Calculated properties

r2SCAN+rVV10 with HSE06 band edges run on CdAlSbTe (R3m), Sb vacancy (remark: further charges may be stable) finished: transition level above valence band (-1/-2) = 1.06 eV, transition level below conduction band (-1/-2) = 0.72 eV, transition level above valence band (-2/-3) = 1.59 eV, transition level below conduction band (-2/-3) = 0.18 eV
DFT (r2SCAN) run on rhombohedral KCu4As2 (R-3m), (0001)-oriented surface, top layer half a layer of K, then As finished: outer atoms move out from slab middle (K) = -0.30 Å
hybrid DFT (HSE06) run on zinc-blende SiGe (F-43m), As on Si's site next to interstitial F, an ordered alloy finished: net spin moment (charge 0) = 0 μB
hybrid DFT (HSE06) run on C-type Y2O3, (110)-oriented surface, top layer YO2, then O, 2 Y, O, YO2 and YO3, from the bulk band edges finished: electron affinity = 0.33 eV [observed: Y2O3 (Ia-3): electron affinity 1.84 eV]
hybrid DFT (HSE06) run on Al2O3 (R-3c), H migration by the interstitial mechanism, corundum, charge +1 finished: migration barrier (in all three dimensions) = 0.87 eV
hybrid DFT (HSE06) run on Si, Ga-vacancy complex (Ga(Si)–V(Si)) (remark: at or just beyond a band edge in HSE06) finished: transition level above valence band (-1/-2) = 1.22 eV, transition level below conduction band (-1/-2) = -0.07 eV
hybrid DFT (HSE06) run on cubic In2O3, C-Hf pair (C(O)–Hf(In)) (remark: C_O–Hf_In(+2) has rearranged away from the named sites) finished: metastable transition level above valence band (+3/+2) = 1.91 eV, metastable transition level below conduction band (+3/+2) = 0.70 eV, metastable transition level above valence band (+2/+1) = 2.59 eV, metastable transition level below conduction band (+2/+1) = 0.01 eV
DFT (r2SCAN) run on tetragonal SrCu4Sn2 (I4/mcm), (110)-oriented surface, top layer half a layer of Sr, then Sn finished: surface energy = 0.95 J/m²
r2SCAN+rVV10 run on MgCd3Te4 (I-42m), (001) surface, ending in half a plane of Cd over 2 Te, from the bulk band edges finished: electron affinity = 3.90 eV
r2SCAN+rVV10 run on trigonal BaMg2Bi2 (P-3m1), (0001)-oriented surface, top layer half a layer of Ba, then Bi, from the bulk band edges (remark: The ionisation energy lies outside the usual range, so it may be wrong) finished: ionization potential = 1.72 eV
hybrid DFT (HSE06) run on rhombohedral Ca4NiO6 (R-3c), antisite Ca on the Ni sublattice (remark: further charges may be stable) finished: transition level above valence band (0/-1) = 0.70 eV, transition level below conduction band (0/-1) = 2.34 eV, transition level above valence band (-1/-2) = 1.20 eV, transition level below conduction band (-1/-2) = 1.84 eV
DFT (r2SCAN) run on orthorhombic Ca3Al2Si2 (Immm), (011)-oriented surface, top layer half a layer of Ca, then Ca and Si finished: tensile surface stress averaged over directions = 0.2 N/m
hybrid DFT (HSE06) run on argutite (GeO2), Si-vacancy pair (Si(Ge)–V(O)) finished: metastable transition level above valence band (+2/+1) = 2.85 eV, metastable transition level below conduction band (+2/+1) = 0.89 eV, metastable transition level above valence band (+1/0) = 2.53 eV, metastable transition level below conduction band (+1/0) = 1.21 eV
DFT (r2SCAN) run on kagome Fe3Sn2, dilute Cu solute (remark: it replaces Fe) finished: heat of solution at saturation = 0.13 eV, change of volume = 0.7 Å³ per solute atom
r2SCAN+rVV10 with HSE06 band edges run on tetragonal CdAs2 (I4122), P on the As site, in the growth limit that most favours this defect finished: formation energy with Fermi level at valence band top (charge 0) = 0.10 eV
DFT (r2SCAN) run on triclinic CuCd2(PO4)2 (P-1), (011)-oriented surface, top layer Cd, then O finished: filled surface states above valence top = 0.25 eV, tensile surface stress averaged over directions = -0.9 N/m
r2SCAN with HSE06 band edges run on monoclinic Pr2(HPO3)3·H2O (P21/c), Pr vacancy, 4e site (0.09, 0.21, 0.46) (remark: 4f levels left out) finished: transition level above valence band (-1/-3) = 4.31 eV, transition level below conduction band (-1/-3) = 3.12 eV
DFT (r2SCAN) run on tetragonal BaLa2PtO5 (P4/mbm), (110)-oriented surface, top layer La, then half a layer of Ba2O2 and 2 O, from the bulk band edges (remark: The ionisation energy lies outside the usual range, so it may be wrong) finished: ionization potential = 1.60 eV
hybrid DFT (HSE06) run on SeO2 (P42/mbc), (110) surface, ending in half a plane of O over Se, from the bulk band edges finished: ionization potential = 8.38 eV
DFT (r2SCAN) run on cubic TiW3 (Fm-3m), (111)-oriented surface, top layer half a layer of Ti, then W finished: outer atoms move out from slab middle (Ti) = -0.21 Å
hybrid DFT (HSE06) run on CaBiBS4 (C2/m) finished: calculated layer band gap = 3.08 eV
hybrid DFT (HSE06) run on monoclinic HfO2 (P21/c), La-W pair (La(Hf)–W(Hf)) finished: net spin moment (charge +2) = 1 μB, net spin moment (charge +1) = 0 μB, net spin moment (charge 0) = 1 μB, net spin moment (charge -1) = 2 μB, net spin moment (charge -2) = 3 μB
r2SCAN+rVV10 with HSE06 band edges run on Cd4Te3Se (P-43m), Te vacancy (remark: further charges may be stable) finished: transition level above valence band (+2/0) = 0.83 eV, transition level below conduction band (+2/0) = 0.61 eV
r2SCAN with HSE06 band edges run on monoclinic HfZrO4 (P21), F on the O site, Wyck. 2a, frac. coords. 0.43 0.14 0.37 finished: unpaired electrons (charge +1) = 0.00, unpaired electrons (charge 0) = 1, unpaired electrons (charge -1) = 0.00